DFT results

SnCdSe2 (R-3m)
functional: DFT (PBEsol)
energy of formation: -0.5 eV per atom

Li2Ag4SnGe (P4/mmm, No. 123), (1+1) SL
functional: PET-OMat-S (machine-learned potential)
energy of formation: -0.2 eV per atom

BaGa4 (I4/mmm, No. 139)
functional: PET-OMAD-S (machine-learned potential)
energy of formation: -0.5 eV per atom

La2Bi (I4/mmm, No. 139)
functional: DFT (PBE)
remark: doubtful: it includes the strain energy of another functional's geometry
energy of formation: -0.7 eV per atom

TaNb3Bi2P2 (Pmm2)
functional: DFT (PBEsol)
energy of formation: -0.2 eV per atom

InGaAl2As3Sb (P1, No. 1), (1+1) SL
functional: DFT (PBEsol)
energy of formation: -0.3 eV per atom

ordered NbAs0.5P0.5 (Cm, No. 8)
functional: SevenNet-0 (machine-learned potential)
energy of formation: -0.8 eV per atom

TiPdPtNiSi4 (Pm, No. 6), (1+1) SL
functional: rSCAN
remark: doubtful: it includes the strain energy of another functional's geometry
energy of formation: -0.5 eV per atom

CeLaTa2Se2 (P4mm, No. 99)
functional: SevenNet-l3i5 (machine-learned potential)
energy of formation: -0.6 eV per atom

BaCdBiF (P4/nmm, No. 129)
functional: DFT (PBEsol)
remark: doubtful: it includes the strain energy of another functional's geometry
energy of formation: -1.7 eV per atom

ordered InAs0.5Sb0.5 (P-4m2, No. 115)
functional: PET-MAD-S 1.6 (machine-learned potential)
energy of formation: -0.3 eV per atom

CuPt-ordered In0.5Ga0.5Sb (R3m, No. 160)
functional: DFT (r2SCAN)
energy of formation: -0.2 eV per atom

monoclinic YHO2
functional: DFT (r2SCAN)
energy of formation: -2.9 eV per atom

SnMoNi6 (Pmm2), 1 + 1 superlattice
functional: PET-OMat-S (machine-learned potential)
energy of formation: -0.1 eV per atom

TiNbSiGe (Pmm2, No. 25)
functional: PET-OMat-S (machine-learned potential)
remark: doubtful: it relaxed to a cell whose proportions differ from the given one's by over 8%
energy of formation: -0.4 eV per atom

HfZrSnSiO8 (Pmm2, No. 25), (2+2) SL
functional: DFT (r2SCAN)
energy of formation: -3.0 eV per atom

SnHfO4 (Cmmm, No. 65)
functional: DFT (PBE)
energy of formation: -2.6 eV per atom

Bi2Te3, atomically thin sheet
functional: PET-OMat-S+D3(BJ) (machine-learned potential)
energy of formation: -0.1 eV per atom

In2Ga2P2SbAs (Pmm2, No. 25), (1+1) SL
functional: DFT (PBE)
energy of formation: -0.2 eV per atom

OsAsP (P21212, No. 18), (2+2) SL
functional: PET-OMat-S (machine-learned potential)
energy of formation: -0.3 eV per atom

Pd2BiSn (P-6m2)
functional: DFT (r2SCAN)
energy of formation: -0.4 eV per atom

LaGe2 (P6/mmm, No. 191)
functional: PET-OMAD-S (machine-learned potential)
energy of formation: -0.7 eV per atom

ordered Pt3Sb0.5As0.5 (P4/nmm, No. 129), (2+2) SL
functional: DFT (PBE)
energy of formation: -0.1 eV per atom

MoTe2, atomically thin sheet
functional: DFT-LDA
energy of formation: -0.3 eV per atom

Cs2Sn2IBrCl4 (P4/mmm, No. 123), (2+2) SL
functional: RPBE
remark: doubtful: it includes the strain energy of another functional's geometry
energy of formation: -1.6 eV per atom

HfSnCl8 (P2), 1 + 1 superlattice
functional: DFT (r2SCAN)
remark: doubtful: it includes the strain energy of another functional's geometry
energy of formation: -1.6 eV per atom

BaNiPdAs2 (P2/m), 2 + 2 superlattice
functional: PET-OMat-S (machine-learned potential)
energy of formation: -0.7 eV per atom

In2Al2SbAsP2 (Pmm2, No. 25), (3+3) SL
functional: DFT (PBEsol)
energy of formation: -0.3 eV per atom

Ta2NbN3 (P-6, No. 174)
functional: DFT-LDA
remark: doubtful: it includes the strain energy of another functional's geometry
energy of formation: -1.6 eV per atom

Cd2Hg2S2TeSe (Pm, No. 6), (1+1) SL
functional: PET-MAD-S 1.6 (machine-learned potential)
energy of formation: -0.5 eV per atom

ordered In0.5Ga0.5Se, atomically thin sheet
functional: PET-MAD-S 1.6+D3(BJ) (machine-learned potential)
energy of formation: -0.6 eV per atom

InN
functional: DFT (PBEsol)
energy of formation: 0.0 eV per atom
experimental value: formation enthalpy = -4.1 kcal/mol, or -0.0889 eV/atom (298.15 K)